Simulation summary

According to ωB97M-V//PBE0-D3(BJ), the gas-phase reaction AlH2(NHtBu) → AlH2(NH2) + Me2C=CH2 (remark: not checked against measurements) has a ΔH_298K for the reaction of 58.2 kJ/mol, a Δ$_{r}$G (298 K, 1 bar) of 7 kJ/mol, a Δ$_{r}$G (500 K, 1 bar) of -29 kJ/mol and a Δ$_{r}$G (700 K, 1 bar) of -64 kJ/mol. At the RPBE on r2SCAN geometries level, Zn migration by the vacancy mechanism in TiN (space group Fm-3m) (on N's site, paired with a vacancy of N) (remark: not checked against measurements; activation energies built on it missed their lab check) shows an E$_{m}$ (3D) of 2.47 eV and a highest saddle-point energy for solute jumps, relative to the most stable solute–vacancy pair of 1.96 eV. According to HSE06, a Si dangling bond (backed by two Si and one Ge, a model of the Pb1 centre) near the interface of SiO$_{2}$/Si$_{0.5}$Ge$_{0.5}$(001) interface with the Si$_{0.5}$Ge$_{0.5}$ strained to Si (1.0 Å into the Si0.5Ge0.5 from interface 1, total charge +1, reaction: Si-H + H on an anion → bare Si + H2) (remark: one path at one site in one model; the products have a lower arrangement; this method missed its lab check) has a product-state energy referenced to the neutral dangling bond alone, gaseous H$_{2}$ and a hole at the valence band edge of Si$_{0.5}$Ge$_{0.5}$ of 0.46 eV. At the r2SCAN with half a core hole level, an O atom (neighbours In at 2.07 Å (which has 6 O), In at 2.15 Å (6 O), In at 2.26 Å (6 O)) in a-InGaO (In:Ga = 3:1) (quenched structure 2, no defects, broadening of 1 eV, energy axis shifted so the ZnO peak matches experiment) (remark: such values missed their lab check; a learned potential made the glass) shows a leading-edge position of the O K-edge XAS at σ$_{abs}$ = 0.25 Mb of 530.93 eV, an intensity-weighted mean energy of the O K-edge absorption (528–548 eV) of 538.12 eV, a X-ray absorption peak energy E$_{p}$ (O K edge, 1st of 3 peaks) of 533.0 eV, an E$_{peak}$ (O K-edge XAS, 2nd of 3 peaks) of 538.6 eV and an energy position of peak 3 of 3 in the O K-edge absorption spectrum of 544.1 eV. At the r²SCAN level, the point defect Rh$_{\mathrm{Si}}$ in β-silicon nitride (charge +1, atom: N with 2 Si at 1.75 to 1.76 Å and 1 Rh at 1.82 Å, 1.8 Å from the defect) shows a QTAIM atomic charge of N in the ground state of -1.61 e and a Bader charge difference Δq of N (defective minus pristine crystal) of 0.70 e. According to r2SCAN+rVV10, an oxygen vacancy point defect sitting on the 180° wall between polar domains, wall plane (10-10), in ZnO with the wurtzite (B4) structure (zigzag IDB*, defect charge +2 e, 1 defect/201 Å² of domain wall, wall constrained to stay flat while moving) (remark: not checked against measurements; uncorrected for its images' field, which can attract the wall) has a ΔE‡ of the domain-wall step through the defect, easier direction of 2.110 eV, a barrier to the wall stepping through the defect in the less favorable direction of 2.592 eV, an overall activation energy for the domain wall to cross the defect, easier direction of 3.238 eV and an overall activation energy for the domain wall to cross the defect, harder direction of 3.242 eV. According to rev-vdW-DF2//r2SCAN+rVV10, the reaction Ru(dmbd)(CO)3 → C9H9O3Ru* + H* (by C-H scission; Ru(dmbd)(CO)3 = tricarbonyl(2,3-dimethylbutadiene)ruthenium) on amorphous MoO3 with 4.1 OH per nm² (a model of molybdenum's native oxide) (1.46 nm² cell) (remark: r2SCAN+rVV10 missed its lab check on barriers; an electron probably moves on adsorption; from a constrained structure, not a true saddle; one patch of a glass that a learned potential made) has a ΔE‡ (from the adsorbed state) of 1.46 eV. At the HSE06 on r2SCAN geometries level, an In atom (bonded to 4 O at 2.04 to 2.17 Å) in amorphous In-Ga-Zn-O (In:Ga:Zn = 10:1:1) (quenched structure 2, no defects) (remark: such values missed their lab check, which had only other elements; a learned potential made the glass) shows an indium-115 quadrupolar coupling C_Q of 274 MHz. At the r2SCAN+rVV10//rev-vdW-DF2 level, *Mo(NH)(CO) → *Mo(CO) + *NH on β-Mo$_{2}$N(001) (Mo/N-terminated) (remark: this method puts whole depositions too far uphill) shows a reaction energy E$_{rxn}$, non-interacting separate adsorbates of 0.63 eV. At the HSE06 on r2SCAN geometries level, a Zn atom (bonded to 4 O at 1.92 to 2.10 Å) in amorphous In-Ga-Zn oxide (In:Ga:Zn = 5:1:6) (defect-free, quenched sample 4) (remark: such values missed their lab check; a learned potential made the glass) shows a ⁶⁷Zn NQCC (C_Q) of 26.9 MHz. At the r2SCAN-D4//ωB97X-D3(BJ) level, the gas-phase dissociative electron attachment e⁻ + InCl3(py) → InCl2(py)⁻ (as loosely held pieces) + Cl (py: pyridine) (remark: not checked against measurements) shows an E$_{th}$ (thermochemical, 0 K) of 1.39 eV. According to PBEsol (partly with r2SCAN force constants) + T-matrix and Boltzmann transport, C on Al's site in alpha-Al2O3 (space group R-3c) (charge +1, C relaxed off the site, no free-carrier scattering, 1e20 defects/cm³) (remark: the same calculation in r2SCAN missed its lab check on dopants that give free carriers; the defect's scattering is probably a little low) has an in-plane (⊥ c) lattice thermal conductivity at 300 K of 28.1 W m⁻¹ K⁻¹ and a lattice thermal conductivity along the c axis at 300 K of 28.1 W m⁻¹ K⁻¹. At the r2SCAN + harmonic transition-state theory level, interstitial O (O$_{\mathrm{i}}$) diffusion in tantalum nitride (TaN) (space group P-6m2, No. 187) (along the fastest direction [001], p(O$_{2}$) = 1 bar, assuming a dilute solution and no compound formation) (remark: not checked against measurements; a lower path may have been missed) shows a log10 P (permeability in atoms/m/s, T = 100 °C) of -41.4, a log10 P (permeability in atoms/m/s, T = 400 °C) of -15.1 and a log10 P (permeability in atoms/m/s, T = 800 °C) of -2.8. At the ωB97M-V//ωB97X-D3(BJ) level, the gas-phase dissociative ionization e⁻ + PMe2(NHtBu) → PMe(NHtBu) + CH3⁺ + 2 e⁻ (remark: not checked against measurements) shows an E$_{th}$ (thermochemical, 0 K) of 12.72 eV. At the PBE0-D3(BJ) on r2SCAN+rVV10 geometries level, the reaction Si-C + H2 → Si-H + H-C of one molecule with one Si-C bond in amorphous SiOCN with 11% H (modelled as Si40O40N18C10H14) (mean over 3 typical bonds) (remark: barely checked against measurements; the glass is a bond-switching model; probably about 0.2 eV too low, to judge by coupled cluster on molecules) shows a transition state energy E$_{TS}$ (referenced to the free gas and pristine glass) of 2.99 eV and an activation energy relative to the molecule's lowest-energy state next to the bond of 2.55 eV. According to r2SCAN+rVV10, the reaction O-Hf(MeCp)2(OMe)* + NH3 → O-Hf(MeCp)2(NH2)* + MeOH (co-reactant's ligand exchange; following O-H* + Hf(MeCp)2Me(OMe) → O-Hf(MeCp)2(OMe)* + CH4; the grafted Hf is bonded to one O of the surface) on α-cristobalite SiO2(101) with 4.9 single silanols per nm² (1.63 nm² cell) has a bond distance of the new Hf-N bond in the product state of 2.14 angstrom and a bond distance of the new H-O bond in the product state of 1.03 angstrom. According to PBEsol, antipolar orthorhombic (Pbca) Hf$_{0.5}$Zr$_{0.5}$O$_{2}$ doped with 12.5 cat.% Dy, charge-compensated by oxygen vacancies on 3.12% of the O sites (zero pressure, one Hf$_{14}$Zr$_{14}$Dy$_{4}$O$_{62}$ SQS) (remark: not checked against measurements) has a minimum pseudocubic lattice parameter of 5.058 angstrom, a length of the middle pseudocubic axis of 5.120 angstrom and a longest pseudocubic lattice parameter of 5.253 angstrom. According to PBE0-D3(BJ)/SMD//B3LYP-D4, the aqueous cleavage of the Si-O bond of Si(OH)3-OSiH3 (a cluster model of SiO2) by water (helped by H2SO4) (3 further explicit waters, etchant at 1 mol/L, its parts already together, associative path) (remark: this method missed its lab check) has a Gibbs free energy barrier at 25 °C (largest rise from the reactants or any preceding minimum) of 75.0 kJ/mol and a decadic logarithm of the Eyring–Polanyi rate per bond in s⁻¹ at 25 °C with the pre-formed etchant complex at 1 mol dm⁻³ of -0.3. At the LAK on r2SCAN geometries level, an O atom (bonded to 2 In, 1 Ga and 1 Zn at 1.87 to 2.35 Å) in amorphous In-Ga-Zn-O (In:Ga:Zn = 2:1:2) (quenched structure 4, no defects) (remark: such values missed their lab check; a learned potential made the glass) shows a ¹⁷O quadrupolar coupling constant C_Q of -3.29 MHz. At the r²SCAN level, a Zn atom (bonded to 4 O; 2.99 Å from the defect) at an O vacancy (charge 0; the missing O was bonded to 1 In, 1 Ga and 1 Zn; nearest metals Ga at 1.5 Å, Zn at 1.7 Å, In at 2.3 Å, Zn at 3.0 Å and Zn at 3.2 Å) in low-density a-InGaZnO$_{4}$ (ρ = 5.24 g/cm³) (remark: not checked against measurements; a learned potential made the glass; the structure isn't a minimum in HSE06; with the core hole its sign may differ) shows an initial-state Zn 1s core-level shift (CLS) from the mean Zn binding energy in the defect-free film of 0.23 eV and an initial-state ΔBE(Zn 1s) vs. the same atom without the defect of -0.03 eV. According to HSE06, the point defect V$_{\mathrm{N}}$ in w-aluminum nitride (charge 0, spin 1/2, about Cs symmetry, nucleus: Al with 4 N at 1.88 to 1.90 Å, 5.89 Å from the atom with the most spin, mean of 2 alike) (remark: the isotropic part lacks core polarization) has a ²⁷Al isotropic hyperfine coupling constant of 9.81 MHz and a b(²⁷Al) = (A$_{∥}$ − A$_{iso}$)/2 of 1.02 MHz. According to RPBE//r2SCAN+rVV10, the etch step *PtCl3 + *Cl → PtCl4(g) (the Pt is an adatom, and takes Cl from the terrace) on Pt(111) with 5.6 Cl/nm² on the terrace (1.07 nm² slab cell) (remark: not checked against measurements; a higher saddle may lie on the way; its electronic state is in doubt; the open-shell product is less sure) has a highest overall barrier between any state and a later state, with the desorption step counted of 1.73 eV. At the harmonic transition-state theory on optB88-vdW//rev-vdW-DF2 level, the reaction CHCHCHCO* → CCHCHCO* + H* on Ru(0001) (remark: the same calculation in rev-vdW-DF2 missed its lab check on barriers) shows a log10(k$_{1}$/s⁻¹), forward step, T = 200 °C of 11.1, a log10(k$_{1}$/s⁻¹), forward step, T = 300 °C of 11.5, a log10(k$_{1}$/s⁻¹), forward step, T = 400 °C of 11.8 and a log10 of the reverse reaction rate per site in s⁻¹ at unit coverages and 300 °C of 7.8. At the r²SCAN level, the point defect Zn$_{\mathrm{Ga}}$ in β-gallium oxide (space group C2/m, No. 12) (charge state -1, at the Ga site coordinated by 6 O at 1.94–2.07 Å) shows an average net Bader charge of 4 gallium atoms at a distance of 3.3 Å from the defect centre of 1.90 e.